Calculated properties

Crystal; System; Theory; Remark; Gallium-71 quadrupolar coupling C_Q [MHz]; Electric-field-gradient (EFG) asymmetry η
amorphous InGaZnO4 (cooled at 270 K/ps); Ga atom (bonded to 4 O at 1.83 to 1.96 Å), defect-free, quenched sample 3; r2SCAN; "such values missed their lab check; a learned potential made the glass"; 20.0; 0.30